DFT results

1. Ga3In5As4Sb4 (space group P1, no. 1), neutral As on the Ga site (site 2 of 3), supercell of 32 atoms: HSE06 hybrid DFT calculated highest occupied to lowest unoccupied eigenvalue gap 0.000 eV
2. AuNiSb (gold nickel antimonide) (space group F-43m, no. 216), neutral B interstitial defect, supercell of 24 atoms: WC density of states within about 0.4 eV of the Fermi energy 0.482 states/eV per atom
3. La4SiGeBr4 (space group P2/m, no. 10): rev-vdW-DF2 avg. distance from Si to its 6 NNs 3.049 Å, avg. distance from Ge to its 6 NNs 3.054 Å
4. Ca3TlN (calcium thallium nitride) (space group Pm-3m, no. 221), neutral N monovacancy, supercell size: 40 atoms, reference: pure elements: HSE06 hybrid DFT (remark: doubtful: it includes the strain energy of another functional's geometry) formation enthalpy 0.8 eV
5. intermetallic BaRhPdBi2 (space group P2_1/m, no. 11): HSE06 hybrid DFT (remark: doubtful: it includes the strain energy of another functional's geometry) formation enthalpy -0.7 eV atom⁻¹
6. GeAl2O4 (space group Ama2, no. 40), neutral Al on the Ge site, supercell of 42 atoms: DFT-LDA (remark: doubtful) calculated largest energy gap near the Fermi level 2.047 eV
7. CsRb4Br5 (space group Immm), (010) surface, 10.4 Å film: DFT-LDA (remark: doubtful: it includes the strain energy of another functional's geometry) specific surface energy 0.1 J/m^2
8. intermetallic PtAg3 (space group Pm-3m, no. 221), Sb dopant on an Ag site, site fraction 1/24: r2SCAN meta-GGA density of states within about 0.4 eV of the Fermi energy 0.257 states/eV per atom
9. germanium monoselenide, Al dopant on a Ge site in a sheet, doped with 6.25% aluminum: DFT-LDA (remark: doubtful) ionization potential 4.6 eV
10. HfTa2N (space group P4/nmm), (100) surface, 9.8 Å film: HSE06 hybrid DFT density of states within about 0.2 eV of the Fermi energy 0.584 states/eV per atom
11. Fe2SnBiO6 (iron tin bismuth oxide) (space group R3, no. 146), Ru dopant on a Fe site (3-fold site), site fraction 1/8: r2SCAN meta-GGA (remark: not the ground state) substitution energy 1.6 eV
12. intermetallic MoAl5 (space group R-3c, no. 167), Mg dopant on a Mo site, site fraction 1/8: optB88-vdW (remark: doubtful: it includes the strain energy of another functional's geometry) substitution energy 2.5 eV
13. ordered Ta0.6Nb0.4N (space group P-6m2, no. 187), neutral N monovacancy (next to 6 Nb), supercell of 40 atoms: r2SCAN meta-GGA average outward displacement of the defect's nearest neighbors 0.013 Å, maximum atomic displacement in the host lattice 0.023 Å
14. intermetallic La2Rh2Au (space group P4/mbm, no. 127): r2SCAN+SOC density of states within about 0.4 eV of the Fermi energy 0.573 states/eV per atom
15. In2VO5 (indium vanadium oxide) (space group Cmcm, no. 63): r2SCAN+D3(BJ)-ATM formation enthalpy -2.1 eV atom⁻¹
16. intermetallic Nb10Mo (space group C2/m, no. 12), neutral Nb monovacancy (site 4 of 5), supercell of 33 atoms: r2SCAN meta-GGA density of states within about 0.4 eV of the Fermi energy 1.226 states/eV per atom
17. ScAu2Si (scandium gold silicide) (space group Cmcm, no. 63): HSE06 hybrid DFT (remark: doubtful: it includes the strain energy of another functional's geometry) formation enthalpy -0.6 eV atom⁻¹
18. Ba2Ti5O9 (space group P4/mmm), neutral O vacancy (site 3 of 4), 32-atom cell, from the pure elements: r2SCAN meta-GGA formation enthalpy 5.7 eV
19. K3NaCu2As2 (space group Pm): HSE06 hybrid DFT calculated largest energy gap near the Fermi level 1.569 eV, calculated highest occupied to lowest unoccupied eigenvalue gap 1.569 eV
20. KRhTe2 (potassium rhodium telluride) (space group R3m, no. 160), Mn dopant on a Rh site, site fraction 1/7: HSE06 hybrid DFT (remark: doubtful: it includes the strain energy of another functional's geometry) substitution energy 0.7 eV
21. Sc3PdGe3 (scandium palladium germanide) (space group C2/m, no. 12): r2SCAN+rVV10 mean atomic volume 18 Å^3/atom
22. Nb2MoSi2 (space group P4/mbm): r2SCAN-L density of states within about 0.4 eV of the Fermi energy 0.623 states/eV per atom
23. RhZnSb (rhodium zinc antimonide) (space group F-43m, no. 216), neutral Sb monovacancy, supercell of 24 atoms: r2SCAN meta-GGA density of states within about 0.4 eV of the Fermi energy 0.505 states/eV per atom
24. Sc6Rh5Ge (space group Immm), neutral Rh vacancy (site 1 of 3), 24-atom cell, from the pure elements: r2SCAN+D3(BJ) formation enthalpy 2.1 eV